1. 3C-SiC(001) 2×1 covered by H, reaction NH3(g) + H* → NH2* + H2(g) (exchange with a surface group; the two bonds swap partners) at a surface Si atom, 1.52 nm² cell: r2SCAN+rVV10 N–Si distance for the bond formed in the reaction, in the product 1.71 angstrom
2. cubic yttrium oxide, F_O–F_O center, charge -1, spin 1/2, about C1 symmetry, nucleus: O with 4 Y at 2.22 to 2.28 Å, 3.97 Å from the atom with the most spin: HSE (remark: the sign means little, as η is near 1) ¹⁷O NQCC -0.81 MHz, asymmetry parameter η 0.90
3. Ga3AlP4 (P-43m), Cr on Ga's site, an ordered alloy: DD-RSH-CAM (remark: this method missed its lab check on levels) emission linewidth at 300 K for electron capture by the 0 charge state 0.27 eV
4. five-coordinate site of ScF3(100), reaction Sc(C2H5)2* + F* + C2H6(g) → Sc(C2H5)3* + HF(g) at a top Sc atom (originally bonded to 5 F), 1.62 nm² cell: RPBE//r2SCAN+rVV10 (remark: not checked against measurements; includes a rearrangement of the surface) energy of reaction for ligand uptake 3.77 eV
5. c-boron nitride, H_i–Mg_B center, charge +1, spin 1/2, about Cs symmetry: DD-PBE0 on HSE06 geometries (remark: probably depends on the cell's size) total net spin on boron atoms -0.01 electrons, total net spin on hydrogen atoms 0.00 electrons, total net spin on magnesium atoms 0.02 electrons, total net spin on nitrogen atoms 0.99 electrons
6. ferroelectric lithium niobate (R3c, no. 161), Sr_Nb: HSE (remark: the host's gap is unsure) transition level ε(+/3+) measured from the VBM 1.54 eV, transition level ε(+/3+) measured down from the CBM 3.59 eV, transition level ε(-/+) measured from the VBM 1.81 eV, transition level ε(-/+) measured down from the CBM 3.32 eV, transition level ε(3-/-) measured from the VBM 2.04 eV, transition level ε(3-/-) measured down from the CBM 3.09 eV
7. single interstitial Pt atom in a-W4N, relaxed from the largest voids, mean over sites: RPBE on r2SCAN geometries (remark: not checked against measurements; a learned potential made the glass; the glass settled further at some sites) insertion energy relative to bulk Pt -0.65 eV
8. a (111) superlattice of perovskite SrZrO3 and BaZrO3, 3 and 1 cation planes in turn, stress-free, space group P21, pseudocubic axes a ≤ b ≤ c: GGA-PBEsol (remark: not checked against measurements) lattice parameter a 4.104 angstrom, lattice constant b 4.118 angstrom, c-axis lattice constant 4.118 angstrom, volume per formula unit 69.57 Å3, average cation–anion–cation bond angle between linked octahedra 158.4 °, max. cell-angle deviation from 90° 0.2 °
9. individual Pd adatom at the Ru(0001) B-step with triangular microfacets: transition-state theory on r2SCAN+rVV10 with PBEsol's prefactor (remark: this method missed its lab check on barriers; the program warned about an electronic state; the slab's magnetism may be an artefact) k_hop,down per path (T = 25 °C) 370 s⁻¹, k_hop,down per path (T = 100 °C) 31000 s⁻¹, k_hop,down per path (T = 250 °C) 4.9e+06 s⁻¹, k_hop,down per path (T = 400 °C) 8.1e+07 s⁻¹
10. pristine (010) surface of β-Ga2O3, ordered monolayer of the phosphonic acid C10H6F17O3P (R-PO(OH)2 → RPO3H* + H*, R = 1H,1H,2H,2H-perfluorodecyl, H* on a surface anion), 2.91 molecules per nm², 2 per cell: rev-vdW-DF2 (remark: this kind of calculation missed its lab check; such changes were mostly too negative; protons moved, so the layer isn't quite the equation's product; includes a rearrangement of the surface) vacuum level shift ΔE_vac on coating, excluding band bending 0.63 eV
11. acetylacetone (enol) adsorbed on α-cristobalite SiO2(101) with 4.9 OCH3 per nm², coverage 0.61 per nm², intact: r2SCAN+rVV10 (remark: not checked against measurements; distant slab atoms move, so it may depend on the cell's size) ΔE_ads (negative means binding) -0.48 eV
12. wurtzite ZnO(10-10) hydroxylated to 3.0 terminal and 3.0 bridging OH plus 3.0 adsorbed H2O per nm², O atom (in ClMoO2; bonded to Mo; one of 2 alike) of reacted MoO2Cl2 (split into ClHMoO3 (with OH from the slab, with no bond to the surface) and Cl (on Zn)), coverage 0.75 per nm²: r2SCAN+rVV10 (remark: other products may be lower) O-Mo bond distance 1.68 angstrom, vertical distance above the highest heavy atom of the adsorbate-free surface 3.1 angstrom
13. zirconium nitride (Fm-3m, no. 225), under a constant hydrostatic pressure of 4 GPa, in tension along [111], other stresses relaxed, stress and strain counted from the hydrostatic state: r²SCAN (remark: not checked against measurements; in r2SCAN an instability sets in before the peak) ideal strength in tension (first peak of the true stress vs. strain curve) 99.8 GPa, engineering tensile strain at peak stress 42.5 %
14. monoclinic hafnium oxide (P21/c, no. 14), V_O–S_O center, on the O site with 3 Hf neighbours at a mean 2.08 Å and the O site with 3 Hf neighbours at a mean 2.08 Å, net spin 0 μB at charge 0 and 1 μB at charge -1, in a metastable form at charge 0: HISS (remark: one charge is never the lowest (negative U); the host also self-traps holes; such values missed their lab check) full width at half maximum of the emission band at 0 K for hole capture at charge -1 0.48 eV
15. the gas-phase dissociative electron attachment e⁻ + BMe2(NC4H8) → BMe(NC4H8)⁻ + CH3, ligand: pyrrolidino: r2SCAN-D4//ωB97X-D3(BJ) (remark: not checked against measurements) E_th (thermochemical, 0 K) 4.29 eV
16. a shorted capacitor of polar (Pca21) Hf0.5Zr0.5O2 (001) on Ti-ended TiN(111) and under Au(111), 8 cation planes thick, ordered alloy, rock-salt TiN and fcc Au strained to fit the film, abrupt single-domain model, polarization counted from cubic fluorite, polarized toward the top interface: LDA on r2SCAN+rVV10 geometries (remark: not checked against measurements; an electrode reconstructed) electric field in the film perpendicular to the interfaces (positive in the polarisation direction) 11.7 MV/cm
17. clean Pt(111) single-crystal surface, ordered monolayer of the thiol C10H5F17S (R-SH → RS* + ½ H2, R = 1H,1H,2H,2H-perfluorodecyl): BEEF-vdW on rev-vdW-DF2 geometries (remark: not checked against measurements; a small difference, which magnifies errors) reaction energy per additional molecule as coverage goes from 2.50 to 3.00 nm⁻² (negative if favourable) -0.7 eV, reaction energy per additional molecule as coverage goes from 3.00 to 3.75 nm⁻² (negative if favourable) -2.4 eV
18. non-crystalline In–Ga–Zn oxide with [In]:[Ga]:[Zn] = 10:1:1, O atom (bonded to 3 In and 1 Zn; 2.88 Å from the defect) at an O vacancy with one H 2.5 Å away (charge -1; as H on metal; the missing O was bonded to 3 In and 1 Ga; the metals nearest to the vacant site are Ga at 1.6 Å, In at 2.1 Å, In at 2.2 Å, In at 2.4 Å and In at 3.6 Å): LAK on r2SCAN geometries (remark: such values missed their lab check; a learned potential made the glass; the structure isn't a minimum in HSE06; metals trap two of the electrons, and in HSE06 such forms are almost never as stable as charge +1) ¹⁷O NMR quadrupolar coupling parameter C_Q -2.62 MHz
19. MoOF4* → MoOF3* + F* on Mo(110) precovered with 10.7 Si/nm², 1.12 nm² cell: harmonic transition-state theory on optB88-vdW//rev-vdW-DF2 (remark: the same calculation in rev-vdW-DF2 missed its lab check on clean surfaces' barriers; may be too fast, as any rise to the separated fragments isn't counted) lg(k_fwd/s⁻¹) at 200 °C 11.1, lg(k_fwd/s⁻¹) at 300 °C 11.3, lg(k_fwd/s⁻¹) at 400 °C 11.4, log10 of the reaction probability per incident gas molecule at 300 °C 0.0
20. zinc-blende gallium phosphide (F-43m, no. 216), Te_P–Si_Ga center, charge 0, C3v symmetry, local vibrational mode: the 3rd highest of 3, mostly of atoms other than the defect's Si, in a phonon gap: r²SCAN (remark: its lab check passed, but had no case like this) ν_harm 310 cm⁻¹, harmonic mode frequency ω (64-site supercell, Brillouin zone sampled at one point) 305 cm⁻¹, harmonic wavenumber for ²⁸Si → ³⁰Si isotopic substitution at the Si atom of the defect 309 cm⁻¹
21. diamond cubic silicon, Te_Si–Bi_Si center, charge 0, spin 1/2, about C3v symmetry, nucleus: Si with 3 Si at 2.33 to 2.34 Å and 1 Te at 2.58 Å, with the most spin, mean of 3 alike: DD-PBE0 on HSE06 geometries (remark: probably depends on the cell's size) Voronoi spin population of the atom 0.084 electrons
22. bixbyite indium oxide, P_O, charge +2, spin 1/2, about C1 symmetry, nucleus: In with 6 O at 2.10 to 2.26 Å, 3.26 Å from the atom with the most spin: HSE (remark: this charge is never the stable one; the isotropic part lacks core polarization) principal ¹¹⁵In hyperfine coupling constant of smallest magnitude 31.6 MHz, principal ¹¹⁵In hyperfine coupling constant of intermediate magnitude 32.3 MHz, largest-magnitude principal value of the ¹¹⁵In hyperfine tensor 41.4 MHz
23. thermal ALD of Ti5Si3 on Si/Ti-terminated Ti5Si3(0001) from TiCpCl3, then Si2Cl6, then H2, doses: 10 Pa for 2 s then 100 Pa for 10 s then 100 Pa for 10 s, with 5 s purges: a mean-field microkinetic model on rev-vdW-DF2 (worse than guessing on published processes) (remark: this model missed its lab check; the model has no sink for the precursor's carbon, so any that stays limits growth; some by-products' volatility is assumed; etching, with solid C favoured; that may be false, as this functional puts deposition too far uphill; the amount may depend on the film's assumed reach; etching may be this functional's error) net number of Si atoms deposited per unit area per cycle at 400 °C -5.6 atoms/nm², net number of Ti atoms deposited per unit area per cycle at 400 °C -9.4 atoms/nm²
24. a Ge dangling bond (backed by two Ge and one O) with added Cl near the interface of Al2O3 on Ge(001), 0.2 Å into the Ge from interface 2, the lower (001) face of Ge against Al2O3: HISS (remark: one site in one model; shallow levels aren't counted; a lower structure may be missing) defect charge stable across the Ge bandgap 0.00 e